According to DFT-PBEsol, hexagonal CuLa3Se7Sn [P63, #173] (-1.2% biaxial strain in the (0001) plane) (remark: doubtful) has a mean electronic relative permittivity of 9.839 and a long-wavelength refractive index (mean over directions) of 3.137. At the GAM level, Al3Y2GaN6 [P-6m2] shows a mean electronic relative permittivity of 6.149 and a long-wavelength refractive index (mean over directions) of 2.480. According to r2SCAN+D3(BJ)-ATM, Sr2ZnO2Br2 [C2/m] has a mean electronic relative permittivity of 3.500 and a long-wavelength refractive index (mean over directions) of 1.871. At the DFT-PBEsol level, ZnSnS3 [R-3] (remark: doubtful) shows a mean electronic relative permittivity of 8.017 and a long-wavelength refractive index (mean over directions) of 2.832. According to AK13, trigonal Cd3S5SeZn3 [P3m1, #156] (on the lattice of Mg3Zn3S5Se) has a mean electronic relative permittivity of 4.871 and a long-wavelength refractive index (mean over directions) of 2.207. At the DFT-PBEsol level, orthorhombic CdMgTe3Zn [Imm2, #44] (remark: doubtful) shows a mean electronic relative permittivity of 7.662, a mean lattice thermal conductivity at 300 K of 4.933 W/(m K), a mean lattice thermal conductivity at 300 K with a single isotope of each element of 5.043 W/(m K) and a long-wavelength refractive index (mean over directions) of 2.768. Measurements on LiTaO3 (R3c) find an electronic permittivity of 4.497 (single crystal, in the basal plane, 300 K, polarized infrared reflectivity), a refractive index of 2.18 (at 633 nm, zero field) and a size of the birefringence of 0.006 (single crystal, at 589 nm). At the r2SCAN+D3(BJ)-ATM level, ferroelectric LiTaO3 [R3c] shows a mean electronic relative permittivity of 4.637, a long-wavelength refractive index (mean over directions) of 2.153 and a birefringence (extraordinary less ordinary index) of 0.011. At the HLE16 level, tetragonal AlH5K2 [P4/mmm, #123] shows a mean electronic relative permittivity of 2.505, a long-wavelength refractive index (mean over directions) of 1.583 and a birefringence (extraordinary less ordinary index) of 0.120. According to r2SCAN+D3(BJ), triclinic Al3GaO4 [P1, #1] (+2.4% uniaxial strain along [001]) has a mean electronic relative permittivity of 3.913 and a long-wavelength refractive index (mean over directions) of 1.978. At the PBEsol+U level, orthorhombic Ba2OS3Ti [Immm, #71] (remark: doubtful) shows a mean electronic relative permittivity of 7.518 and a long-wavelength refractive index (mean over directions) of 2.742. At the DFT-PBEsol level, tetragonal FrNbS4Tl2 [I-42m, #121] shows a mean electronic relative permittivity of 5.832, a long-wavelength refractive index (mean over directions) of 2.415 and a birefringence (extraordinary less ordinary index) of -0.389. According to DFT-r2SCAN, Ca4BiTeSBr [I-4m2] has a mean electronic relative permittivity of 6.111 and a long-wavelength refractive index (mean over directions) of 2.472.